Computed values

## CaPbSr (Pnma, orthorhombic)
HSE06 results
calculated band gap: 0.63 eV

## AgCs₂S₄Ta (C2, monoclinic)
an optimally tuned hybrid (PBE-based, with a spin-orbit correction) results
calculated excess of the least direct gap over the band gap, by the optimally tuned hybrid: 0.09 eV

## Cl₅Sn₂Tl (I4/mcm, tetragonal)
r²SCAN+rVV10 results
net magnetic moment: 0.00 μB per atom

## Ag₂AuBi₃Sr₃ (P6₃/mmc, hexagonal)
r2SCAN results
density: 7.97 g/cm³
energy above competing phases: 1 meV/atom
cohesive energy: 3.14 eV/atom
states at Fermi level: 0.031 per eV per atom

## RbCoO2 (P21/c)
a study of an altermagnet's splitting in HSE06 (with r²SCAN+U's k-mesh correction) results
remark: from a coarse k-mesh
mean altermagnetic splitting in HSE06: 0.020 eV

## CsEuI3 (Pnma)
PBE results
volume: 50.6 Å³ per atom

## Br₄NaRbSr (Imma, orthorhombic)
r2SCAN results
volume: 40.7 Å³ per atom

## HfO₄Zr (P2₁/m, monoclinic)
r2SCAN results
formation energy: -3.67 eV per atom